r2SCAN+rVV10 predicts that an F atom (bonded to Si; one of 2 alike) of intact adsorbed SiF4 on aminated monoclinic HfO2(001) slab with 3.8 NH2 and 3.8 OH per nm², both in bridge sites (surface coverage 0.95 nm⁻²) (remark: the surface is metastable, as it has a lower form) has a bond length d(F-Si) of 1.64 Å and a vertical distance above the highest heavy atom of the adsorbate-free surface of 1.4 Å.